DFT results

| Crystal | Symmetry | Case | Theory | Remark | Result |
|---|---|---|---|---|---|
| W2NbS3Se3 | - | neutral Se monovacancy (VSe) (next to 3 W) in a sheet, supercell of 27 atoms | DFT-PBEsol | - | electronic DOS in a window of about ±0.4 eV centered on the Fermi energy 0.361 states/eV per atom |
| NaLiNb2O6 | R3 | neutral Li interstitial, 40-atom cell | PBE+rVV10L | doubtful | net spin magnetisation per cell 0.082 μB; largest atomic spin magnetic moment 0.015 μB |
| Zr4CN | No. 65 | (100) facet, slab thickness = 7.6 Å | optB86b-vdW | doubtful: it includes the strain energy of another functional's geometry | surface energy γ 2.4 J/m^2 |
| Sn2GeSeTe2 | No. 156 | (11-20) facet, slab thickness = 6.5 Å | DFT-PBE | - | ionization potential 4.7 eV |